r²SCAN+rVV10//rev-vdW-DF2 gives CH3O on η2-CuAl(001), Al/Cu termination, axes chosen so that b < c < a (remark: the same calculation in rev-vdW-DF2 missed its lab check) an E_f [CH4(g)/H2O(g)/H2(g) reference] of -0.27 eV.
ωB97M-V/SMD//B3LYP-D4 gives the first intermediate in the aqueous cleavage of the B-O bond of BF2-OSi(OH)3 (a cluster model of borosilicate glass) by OH⁻ with N(CH3)4⁺ (3 further explicit waters, etchant at 1 mol/L, its parts already together, associative path; at this point: adduct) a B-O Wiberg bond order (bond to the leaving group) of 0.81, an IAO net charge q(B) of the central atom of 0.98 e and a partial charge on the leaving oxygen from intrinsic atomic orbital analysis of -0.92 e.
DFT (r2SCAN) predicts that O trapped at a vacancy of N in MoN (Pnma) (O next to 6 Mo and 3 N) has an energy quantum of the softest of the three localised oxygen vibrations with the host held fixed of 39 meV, an O vibrational energy ħω (middle of three modes, frozen host lattice) of 52 meV and an energy of the highest of the three local vibrational modes of O in a frozen host lattice of 54 meV.
DD-r²SCAN predicts that interstitial C in zinc-blende GaAs (F-43m) (in its lowest form at each charge) (remark: the spin is unsure) has a (0/+1) level relative to the valence band maximum of 0.43 eV, a dε(+1/0)/dP, referenced to the VBM of -4 meV/GPa and a pressure coefficient of the energy separation from the (+1/0) level up to the CBM of 118 meV/GPa.
DFT (r2SCAN) gives interstitial Mn diffusion in tetragonal IrO2 (P4_2/mnm, #136) a Q_Bader(Mn), lowest-energy state of 1.45 e, a magnetic moment of the manganese atom in the minimum-energy configuration of 3.47 μ_B, a defect-induced volume change upon relaxation, lowest-energy state of 11.8 Å³, a minimum Mn-O distance in the ground state of 1.94 Å and a minimum Mn-Ir distance in the ground state of 2.50 Å.
binary-encounter-Bethe (BEB) theory on G0W0 levels//ωB97X-D3(BJ) predicts that gaseous SnF4(SMe2) (name: (dimethyl sulfide)tetrafluorotin) (remark: not checked against measurements) has a total electron-impact ionization cross section at 12 eV of 0.0665 Å², a total electron-impact ionization cross section at 15 eV of 0.648 Å², a total electron-impact ionization cross section at 20 eV of 3.78 Å², a total electron-impact ionization cross section at 30 eV of 9.25 Å², a total electron-impact ionization cross section at 50 eV of 14.5 Å² and a total electron-impact ionization cross section at 70 eV of 16.3 Å².
hybrid DFT (HSE06) gives Sc on the Zn site in sphalerite (ZnS) (most stable configuration of each charge state) (remark: not checked against measurements) a relaxation volume of the defect with charge +1, electron chemical potential at the VBM of 12.8 Å³, a V_rel (q = +1, EF = CBM) of 22.9 Å³, a dΔE_f/dε for (001) in-plane biaxial strain (positive in tension), q = +1, εF = 0 at the VBM of -49 meV/% and a strain derivative of the defect formation energy under uniaxial tension along [110], charge state +1, Fermi level at the VBM of -25 meV/%.
optB88-vdW//rev-vdW-DF2 predicts that H2 on ruthenium(10-15) with a Me-amd precoverage of 2.4 per nm² (1.69 nm² cell, Me-amd: N,N'-dimethylacetamidinate) (remark: the same calculation in rev-vdW-DF2 missed its lab check on clean surfaces; an adsorbed state may be short-lived; it may split as it lands; the clean surface's cell may differ in width) has a weakening of adsorption relative to the clean surface (positive if weaker) of 0.19 eV.
a mean-field microkinetic model on r²SCAN+rVV10//rev-vdW-DF2 (worse than guessing on published processes) gives thermal ALD of HfSi on Si-terminated HfSi(210) (axes b < c < a) from HfCpCl3, then SiHCl3, then H2 (doses: 10 Pa for 2 s then 100 Pa for 10 s then 100 Pa for 10 s, with 5 s purges) (remark: this model missed its lab check; the model has no sink for the precursor's carbon, so any that stays limits growth; some by-products' volatility is assumed; no growth of HfSi; that may be false, as this functional puts deposition too far uphill) a net Hf deposition per ALD cycle at 400 °C of 0.00 atoms/nm² and a net Si deposition per ALD cycle at 400 °C of 0.00 atoms/nm².
r²SCAN+rVV10 predicts that the band of the antisymmetric deformation of CH3 bonded to C (mixed with the scissor of CH2 bonded to C and N; 3 modes per cell) at the reacting site after the step (O)2Hf(NEtMe)2* + H2O → (O)2Hf(NEtMe)(OH)* + HNEtMe (earlier: Hf(NEtMe)4 binds at O-H and loses NEtMe as HNEtMe, then the grafted group loses NEtMe as HNEtMe to another O-H) on amorphous SiO2 surface with 4.1 OH groups per nm² (computational cell 1.5 nm² in area) (remark: not checked against measurements; one small patch, and a learned potential made the glass; the product may have lower forms) has a per-cell infrared absorption intensity for light polarized normal to the surface of 6.6 km/mol.
rev-vdW-DF2 gives H* elimination from adsorbed Ni(iPr-amd)2 to give Ni(CH3CH(CH2)NC(CH3)NCH(CH3)CH3)(iPr-amd)* on Al/Ni-terminated NiAl(110) precovered with 2.4 CH3/nm² (1.64 nm² cell, iPr-amd: N,N'-diisopropylacetamidinate) (remark: this method missed its lab check on clean surfaces' barriers; the clean surface was searched harder than the layer; DFT didn't follow the whole path; it binds differently on the clean surface) a coverage-induced shift of the transition-state energy from its clean-surface value, both relative to the gas phase of -0.29 eV.
DFT (r2SCAN) predicts that Al on Hf's site next to Ti on Hf's site in HfZrO4 (Pc) (polar orthorhombic phase, Hf and Zr in alternate (001) planes, charge -1, atom: O with 1 Al at 2.01 Å, 2 Zr at 2.14 to 2.30 Å and 1 Ti at 2.26 Å, 2.0 Å from the defect) has a ground-state Bader charge of O of -1.39 e and a Δq_Bader(O) relative to the pristine bulk of -0.05 e.
harmonic transition-state theory on rev-vdW-DF2 gives the reaction Ir(MeCp)(cod)* → Ir(cyclo[C(CH2)CHCHCHCH])(cod)* + H* on Ir(211) precovered with 5.5 H per nm² (1.82 nm² cell, cod: 1,5-cyclooctadiene) (remark: this method missed its lab check on clean surfaces' barriers; an adsorbate's ring lies on the surface, and has nearly left its metal; the barrier may be far too high, as the path may not begin at the reactant's lowest pose; may be too fast, as any rise to the separated fragments isn't counted) a log10 of the rate constant of the forward reaction in s⁻¹ at 200 °C of 5.6, a log10 of the rate constant of the forward reaction in s⁻¹ at 300 °C of 6.8 and a log10 of the rate constant of the forward reaction in s⁻¹ at 400 °C of 7.6.
DFT (r2SCAN) predicts that an In atom (neighbours O at 2.07, 2.09, 2.13, 2.16 and 2.17 Å; nearest metal Zn at 3.21 Å; 2.67 Å from the defect) at interstitial H (charge +1; as a hydroxyl; nearest metals In at 2.7 Å, In at 2.7 Å, In at 2.9 Å, Zn at 3.1 Å and In at 3.1 Å) in amorphous oxide with a metal composition of In:Ga:Zn = 10:1:1 (remark: not checked against measurements; a learned potential made the glass; without the cell's charged background, about 0.2 eV higher per unit of positive charge; with the core hole its sign may differ) has an In 1s XPS binding energy shift (initial-state approximation) referenced to the mean of all In sites in the defect-free film of 0.05 eV and an initial-state In 1s core-level binding energy shift relative to the same atom in the defect-free structure of 0.27 eV.
one-shot HSE06 on r²SCAN+rVV10 orbitals and geometries predicts that an unsupported 6-cation-layer (010) slab cleaved from ferroelectric o-ZrO2 (Pca21) (polar axis c, 2×1 cell, bare, doped with 2 N for O and 1 O vacancy per 54 Å² cell, dopants in the second cation layer) (remark: the same calculation in r2SCAN+rVV10 missed its lab check; the doped film is only metastable; includes a rearrangement of a face with the dopants in the middle) has a dopant segregation energy with respect to the film centre (negative if favourable) of -0.023 eV per N.
PBEsol on r²SCAN geometries predicts that Ir on the Mo site in orthorhombic Mo2C (Pbcn, #60) (element-rich limits at μi = μi(pure element) or where a vacancy formation energy reaches zero, other compounds neglected) (remark: not checked against measurements) has a heat of solution of bulk iridium at the Mo-rich limit of 1.25 eV and a heat of solution of bulk iridium at the C-rich limit of 0.95 eV.
DFT (r2SCAN) gives K diffusion via vacancies in cubic PtAl2 (Fm-3m, #225) (occupying the Al lattice site, associated with a missing Al atom) (remark: this method missed its lab check) an activation energy for diffusion with a frozen-in vacancy concentration of 0.12 eV.
rev-vdW-DF2 predicts that the band of the Mo-F stretch of F bonded to Mo and W (4 modes per cell) at the reacting site after the step WF6 → WF5* + F* on Mo(110) with no preadsorbed species (computational cell 1.1 nm² in area) (remark: not checked against measurements; the product may have lower forms) has a per-cell infrared absorption intensity for light polarized normal to the surface of 6.2 km/mol.
HSE06 on r²SCAN geometries gives an O atom (bonded to 3 Ga at 1.83 to 1.90 Å) in amorphous Ga2O3 (defect-free, quenched sample 6) (remark: such values missed their lab check; a learned potential made the glass) an oxygen-17 quadrupolar coupling C_Q of 5.15 MHz.
r²SCAN ΔSCF on HSE06 geometries gives a C atom (bonded to 4 Si at 1.90 to 2.03 Å; 1.2 Å from the defect's centre; 0.5 Å into the 4H-SiC from the interface at the C face (000-1) of 4H-SiC) at an O vacancy (charge 0; 0.7 Å into the amorphous SiO2 from the interface at the C face (000-1) of 4H-SiC) in a stack of SiO2 on the polar faces of 4H-SiC (remark: atoms' shifts narrowly missed their lab check; one small model of the interface) a C 1s binding energy shift with respect to the average in the interior of defect-free 4H-SiC of 0.64 eV.
DFT (r2SCAN) predicts that InGaZnO4 (R3m) with Sb on 11.1% of the Zn sites (1.4×10²¹ cm⁻³) (crystal with Ga and Zn in separate layers, periodic array of neutral dopants, at the undoped r2SCAN lattice, site symmetry m, no spin-orbit coupling) (remark: not checked against measurements; another form is close in energy, and other methods may prefer it) has a calculated VBM-referenced mean energy of the in-gap impurity band (IB) of 1.35 eV, a calculated E_bottom(in-gap impurity band) − EV of 0.94 eV, a calculated top of the impurity band in the band gap, measured from the valence band maximum of 1.44 eV, a filling factor of the impurity band within the energy gap of 100 %, a proportion of the impurity-induced gap states residing on antimony of 29 % and a contribution of the atoms neighboring Sb to the in-gap impurity band of 48 %.
DD-PBE0 on HSE06 geometries gives a vacancy on the N sublattice complexed with Cd on the Ga site in GaN (charge +1, spin 1/2, about Cs symmetry, nucleus: Ga with 3 N at 1.89 Å, 3.24 Å from the atom with the most spin) (remark: this charge is never the stable one) an e²qQ/h for ⁶⁹Ga of 90.8 MHz and a net unpaired spin inside the atomic Voronoi polyhedron of 0.108 electrons.
optB88-vdW on rev-vdW-DF2 geometries gives an ordered monolayer of the thiol C6H5F9S (R-SH → RS* + ½ H2, R = 1H,1H,2H,2H-perfluorohexyl) on bare (111)-oriented rhodium surface (molecular coverage 2.3 nm⁻², 1 per periodic cell) (remark: this kind of calculation missed its lab check; such changes were mostly too negative; noisy by about 0.05 eV) a change in work function after coating (Δφ) of -0.05 eV.
ωB97X-D3(BJ) predicts that the transition state of the gas-phase protolysis Ti(N(CH3)2)2Cl2 + N2H4 → Ti(N(CH3)2)2(NH2NH)Cl + HCl (singlet channel, step 1 out of 2) has a H–Cl separation for the bond created by the reaction of 2.07 Å and a Mayer bond order of the H–Cl bond formed in the reaction of 0.21.